compound  system  method  remark  result
Si(001)-(2×1) slab with the remaining surface sites passivated by hydrogen  band of the bend of SiH bonded to Cl and two Si (the lower in wavenumber of 2 such; one mode per cell) at the reacting site before the step Cl* + H* → HCl(g) (with one atom from each of two neighbouring top atoms that aren't dimerised (SiH-Cl and GeH-H); each site atom also has an outer H), 2.4 nm² per periodic cell  GGA-PBEsol  -  harmonic wavenumber 611 cm-1
SiO2(101) (α-cristobalite, 4.9 single silanols/nm²)  band of the torsion of OH bonded to Si (one mode per cell) at the reacting site after the step O-HfCl3* + N2H4 → O-HfCl2(NHNH2)* + HCl (earlier: HfCl4 binds at O-H and loses Cl as HCl), 1.6 nm² per periodic cell  GGA-PBEsol  such values missed their lab check in r2SCAN+rVV10; the product may have lower forms  harmonic wavenumber 824 cm-1
β-Si3N4(0001) surface terminated with 6.0 NH2 and 6.0 NH per nm²  band of the antisymmetric Mo-F stretch of F bonded to Mo (mixed with the motion of the slab's own bonds; the higher in wavenumber of 2 such; 2 modes per cell) at the reacting site after the step N-MoF5* + NH3 → N-MoF4(NH2)* + HF (earlier: MoF6 binds at N-H and loses F as HF; one surface proton had also moved), 1.5 nm² per periodic cell  GGA-PBEsol  such values missed their lab check in r2SCAN+rVV10; the product may have lower forms; less sure, as it couples to atoms that were held  ω_harm (intensity-weighted mean) 541 cm-1
hydroxylated m-HfO2(-111) surface (OH coverage: 2.3 nm⁻² terminal, 2.3 nm⁻² bridging)  band of the bend of OH bonded to two Hf (mixed with the rock of CH3 bonded to Si; the lower in wavenumber of 2 such; one mode per cell) at the reacting site after the step O-H* + SiMe3Cl → O-SiMe3* + HCl, 1.3 nm² per periodic cell  r2SCAN+rVV10  such values missed their lab check in r2SCAN+rVV10; the product may have lower forms  harmonic wavenumber 747 cm-1; harmonic freq. (deuterated, H → D) 555 cm-1